DFT results

| compound | symmetry | case | functional | conduction band minimum below the vacuum level [eV] |
|---|---|---|---|---|
| ScGaN2 | R-3m | (10-10) surface, 5.4 Å film | DFT (PBEsol) | 2.67 |
| Bi2OSF2(110) | Pmc21, orthorhombic | t_film = 10.3 Å | vdW-DF3-opt2 | 4.42 |
| TiSn2Pt2Se10 | C2/m, monoclinic | nanosheet, 2 monolayers | r2SCAN+D3(BJ)-ATM | 5.44 |
| ScInS3 | P21/m | sheet, 2 layers | r2SCAN+D3(BJ) | 4.55 |
| Cd2HgTe3(100) | Cmc21, orthorhombic | t_film = 13.8 Å | HSE12s | 3.94 |
| Tl5Cl3Br2 | C2/m | (010) surface, 8.8 Å film | r2SCAN meta-GGA | 2.37 |
| YCuOSe(100) | P4/nmm, tetragonal | t_film = 9.6 Å | mBEEF | 2.69 |
| BaTiS4(001) | C2/c, monoclinic | t_film = 5.6 Å | r2SCAN meta-GGA | 3.54 |
| BeHg2Te3(100) | Cmc21, orthorhombic | t_film = 6.5 Å | HISS | 3.48 |
| Al2GeO5(001) | Cmcm, orthorhombic | t_film = 14.2 Å | PBEsol+D3 | 4.49 |
| PbSn4S5(100) | I4, tetragonal | t_film = 13.7 Å | r2SCAN meta-GGA | 3.40 |
| GeSi3 | I-42d | (110) surface, 3.9 Å film, hydrogen-capped | DFT-LDA | 3.12 |